Computed values

Compound & Case & Functional & Remark & Mass-weighted displacement ΔQ between charge states +2 and +1 [amu^½ Å] & Largest atom displacement on changing charge state, +2/+1 [angstrom] \\
\hline
baddeleyite-type HfO₂ & carbon on the oxygen site, oxygen site having 3 hafnium neighbours, mean distance 2.08 Å, excess of spin-up over spin-down worth 0 μB at charge +2 and 1 μB at charge +1, charge +2 relaxed to a metastable form & DFT-r2SCAN & one charge is never the lowest (negative U); the spin is unsure; a lower electronic state was found & 2.61 & 0.18 \\